First-principles data

Gd1 O4 Ru1(001) slab (P21/c), slab thickness = 3.6 Å by HSE06 (remark: not the ground state) -> theoretical band gap 1.5 eV
Co1 Mn2 Sn1(110) slab (F-43m), slab thickness = 8.4 Å by HSE06 -> theoretical band gap 0.0 eV
ZrTiGe2O8 (Cmm2), (010) surface, 9.8 Å film by r2SCAN -> theoretical band gap 1.7 eV
ordered Hg0.75Zn0.25S(010) slab (Cm), slab thickness = 4.0 Å by HISS+SOC -> theoretical band gap 2.8 eV
SrAgAuSnSe4 (C2) by PBE0 -> theoretical band gap 2.0 eV
Bi1 O6 Sn1 Sr2 (Fm-3m) by AM05 -> theoretical band gap 0.0 eV
Na4LiI5 (Immm), (100) surface, 4.4 Å film by HSE06 -> theoretical band gap 4.5 eV
C5 Nb2 Ti3 (C2/m) by HISS -> theoretical band gap 0.0 eV
Hf1 Te1 (P4/nmm), sheet, 3-layer-thick film by HSE06+D3(BJ) -> theoretical band gap 0.0 eV
Mo2 Ru1 Ti2(110) slab (I4/mmm), slab thickness = 6.5 Å by r2SCAN+D3(BJ)-ATM -> theoretical band gap 0.0 eV
LaSnSe (P4/nmm) by HSE12 -> theoretical band gap 0.0 eV
Bi2O2S (bismuth oxysulfide) (Pnnm), (001) surface plane, slab thickness = 5.7 Å by PBEsol -> theoretical band gap 0.0 eV
Al3 Pt2 Rh1(110) slab (P4/mmm), slab thickness = 6.2 Å by v2-sregTM -> theoretical band gap 0.0 eV
Au1 Ni1 Sn2(100) slab (Pmmn), slab thickness = 3.8 Å by r2SCAN -> theoretical band gap 0.0 eV
ScAlGe (C2/m), (100) surface, 8.2 Å film by PBEsol -> theoretical band gap 0.0 eV
Ag1 Cs3 F4 (Immm) by HISS -> theoretical band gap 4.9 eV